First-principles data

We ran r2SCAN-D4//PBE0-D3(BJ) on the gas-phase reaction Zn(dmae)2 → Zn(dmae) + dmae (dmae: 2-dimethylaminoethoxo) (remark: not checked against measurements) and found that its bond dissociation enthalpy at 298 K is 369.9 kJ/mol. When CNH* dissociation into NH* and C* on Mo(321) is calculated with harmonic transition-state theory on optB88-vdW//rev-vdW-DF2 (remark: the same calculation in rev-vdW-DF2 missed its lab check on barriers), the log10 of the forward rate constant in s⁻¹ (200 °C) is 4.9, the log10 of the forward rate constant in s⁻¹ (300 °C) is 6.4, the log10 of the forward rate constant in s⁻¹ (400 °C) is 7.4 and the log10 of the backward rate constant in s⁻¹ (300 °C, per site at unit coverages) is -0.7. When the complex formed by O incorporated on the N sublattice and F incorporated on the N sublattice in GaN (in its lowest form at each charge) is calculated with DFT-r2SCAN (remark: not checked against measurements), the relaxation volume (charge +1, Fermi level at the valence band top) is 6.1 Å³, the relaxation volume (charge +1, Fermi level at the conduction band bottom) is 11.8 Å³, the slope of the formation energy with tensile biaxial strain in the (001) plane (charge +1, Fermi level at the valence band top) is -213 meV/%, the slope of the formation energy with tensile strain under uniaxial stress along [100] (charge +1, Fermi level at the valence band top, minimum over orientations) is -82 meV/% and the slope of the formation energy with tensile strain under uniaxial stress along [100] (charge +1, Fermi level at the valence band top, maximum over orientations) is -52 meV/%. We ran LAK on r2SCAN geometries on an O atom (bonded to 3 Ga; 3.35 Å from the defect) at an O vacancy (charge +2; the missing O was bonded to 1 Ga and 2 Zn; nearest metals Ga at 2.3 Å, Zn at 2.9 Å, Ga at 2.9 Å, Zn at 2.9 Å and Ga at 3.3 Å) in amorphous Ga-Zn oxide (Ga:Zn = 5:1) (remark: such values missed their lab check; a learned potential made the glass) and found that its quadrupole coupling C_Q of ¹⁷O is 5.37 MHz. When a parallel bilayer of HfSe2 on ZrSe2 midway between AbC AbC and AbC BcA stacking (sites lettered from the bottom, anions in capitals, strained to a common lattice) is calculated with optB86b-vdW (remark: not checked against measurements), the electrostatic potential step (vacuum above minus below) is 40.6 mV. We ran rev-vdW-DF2//r2SCAN+rVV10 on H2Se adsorbate on non-crystalline HfO2 with an areal density of 6.7 OH groups per nm² (coverage 0.84 per nm², intact) (remark: not checked against measurements; one small patch, and a learned potential made the glass) and found that its adsorption energy (negative if bound) is -0.54 eV. When H2O adsorbed on a full inhibitor layer of (dimethylamino)trimethylsilane (bound by SiMe3(NMe2) + H* → SiC3H9* + C2H7N; 2.8 per nm²) on Cu2O(100) with a bridging OH density of 5.6 nm⁻², as a model of the native oxide on Cu (1.43 nm² cell) is calculated with r2SCAN+rVV10, the shortest distance from the molecule's H to the surface's O is 1.71 Å, the shortest distance from the molecule's O to the surface's H is 2.02 Å and the net Bader charge of the adsorbed molecule is -0.02 e. We ran LAK on r2SCAN geometries on an O atom (bonded to 4 In at 2.14 to 2.21 Å) in non-crystalline In–Ga–Zn oxide with [In]:[Ga]:[Zn] = 3:1:1 (defect-free, quenched sample 1) (remark: such values missed their lab check; a learned potential made the glass) and found that its quadrupole coupling C_Q of ¹⁷O is 1.11 MHz. When the reaction Al-N + H2 → Al-H + H-N of one molecule with one Al-N bond in AlN (amorphous) (at one 1.9 Å bond picked as typical, with the attacked Al bonded to 4 N, and the leaving N to 4 Al at angles of 112°, 116° and 121° to the bond) is calculated with PBE0-D3(BJ) on r2SCAN+rVV10 geometries (remark: a learned potential made the glass), the theoretical gap of the cell at Γ (before the molecule comes) is 4.45 eV and the theoretical gap of the cell at Γ (with the molecule beside it, before it reacts) is 4.60 eV. We ran r2SCAN-D4//ωB97X-D3(BJ) on the gas-phase dissociative electron attachment e⁻ + MoCp2F → MoCp2 + F⁻ (remark: not checked against measurements) and found that its thermochemical threshold energy at 0 K is 1.33 eV. We ran optB88-vdW on rev-vdW-DF2 geometries on an ordered monolayer of the alkyne C6H10 (R-C≡CH → RCC* + ½ H2, R = butyl) on uncoated TiN(100) substrate (4.48 molecules per nm², 2 per cell) (remark: not checked against measurements; noisy by about 0.05 eV) and found that its work function of the uncoated surface is 3.18 eV. We ran transition-state theory on r2SCAN+rVV10 on the reaction Hacac → acac* + H* (by O-H scission; Hacac = acetylacetone (enol)) on bare (0001) face of cobalt (0.84 nm² cell, gas at 10 Pa) (remark: this method missed its lab check on sticking probabilities; with estimated vibrations) and found that its log10 of the prefactor of the reaction from the adsorbed state in s⁻¹ (250 °C) is 13.2 and its log10 of the rate constant of the reaction from the adsorbed state in s⁻¹ (250 °C) is 7.7. When CaSi2 [I41/amd] (r2SCAN structure) is calculated with DFT-PBEsol, the mean Fermi velocity is 7.19 ×10⁵ m/s. When gaseous SiCpH3 (name: (cyclopentadienyl)silane) is calculated with ωB97M-V//ωB97X-D3(BJ), the C 2p share of the orbital emptied by vertical ionization is 97 % and the root-mean-square radius of the orbital emptied by vertical ionization is 1.7 Å. When HfAuGa [P-6m2] (r2SCAN structure) is calculated with r2SCAN + SOC, the mean Fermi velocity is 4.38 ×10⁵ m/s. When the elementary step AlHI* + * → AlI* + H* on Al3Ti(110) with Al termination is calculated with RPBE//rev-vdW-DF2, the activation barrier from the adsorbed reactant is 0.35 eV.